Calculated properties

NaYV₂O₆ (space group Pmn2₁, orthorhombic) | PBE+U | formation energy from the elements: -2.82 eV atom⁻¹
RbHg2AsSe (space group I-4m2), on the lattice of RbCd2AsSe | LDA | theoretical band gap Eg: 0.00 eV
CdHgSe₂ (space group P3m1, trigonal), (11-20) biaxial strain, ε∥ = -4.5%, ε⊥ = 0 | PBEsol (remark: without LO-TO splitting) | ω_max(Γ): 215 cm-1
palladium | PBEsol | density of states N(E) averaged over approximately EF ± 0.2 eV: 2.148 states/eV per atom | mean magnitude of the group velocity on the Fermi surface: 2.949 10⁵ m/s | G_VRH: 53.58 GPa | Young's modulus (Voigt–Reuss–Hill average): 148.0 GPa | C11: 248.3 GPa | C12: 187.4 GPa [measured: shear modulus 43.5 GPa (fcc), Young's modulus 121 GPa (fcc, 293 K, dynamic), C11 226.51 GPa (single crystal, 220 K), C12 175.2 GPa (280 K)]
Ga₃AlSbAs₃ (space group Pm, monoclinic) | SevenNet-0 (machine-learned potential) (remark: without LO-TO splitting) | ω_max(Γ): 307 cm-1
FeSi (space group Pm-3m) | AM05 | mean magnitude of the group velocity on the Fermi surface: 1.980 10⁵ m/s
MnWCoNi (space group Fmmm, orthorhombic), (001) biaxial strain, ε = -1.5% | PET-OMAD-S (machine-learned potential) | volume per atom: 11.3 Å³ per atom
Ta₃WC₄ (space group C2/c, monoclinic), ε = +1.6% along [100], all other strain components zero | PBEsol | density of states N(E) averaged over approximately EF ± 0.4 eV: 0.326 states/eV per atom
3C-silicon carbide (space group F-43m, cubic), uniaxial strain ∥ [110]: +1% | PBEsol | harmonic mean of the directional hole effective masses: 0.491 m_e | strain energy: 1.427 meV/atom | axial stress under uniaxial loading (tensile positive): 4.448 GPa [measured: unstrained SiC (3C, F-43m): hole mass 0.45 m_e]
Y₂Sc₃InN₆ (space group Cm, monoclinic) | SCAN (remark: doubtful: it includes the strain energy of another functional's geometry) | formation energy from the elements: -1.73 eV atom⁻¹
IrNiGe (space group P63/mmc) | PBE (remark: doubtful: it includes the strain energy of another functional's geometry) | formation energy from the elements: -0.15 eV atom⁻¹
HfTi2VO8 (space group P2), +1.6% biaxial strain in the (010) plane | HSE06 | largest single-site spin moment (m_max): 0.778 Bohr magnetons